Computed values

| Formula | Space group | Case | Method | Remark | net spin within the atom's Voronoi cell [electrons] |
|---|---|---|---|---|---|
| baddeleyite-type HfO2 | - | La_{Hf}–W_{Hf} pair, charge -2, spin 3/2, about C1 symmetry, nucleus: Hf with 7 O at 2.04 to 2.23 Å, 3.35 Å from the atom with the most spin | r2SCAN on HSE06 geometries | - | 0.010 |
| 4H-SiC | P63mc | Pd on Si's site, 4H polytype, charge -2, spin 1, on the hexagonal site of Si, about C3v symmetry, nucleus: Pd with 4 C at 2.09 to 2.14 Å, part of the defect and with the most spin | r2SCAN on HSE06 geometries | the ground state is unsure | 0.720 |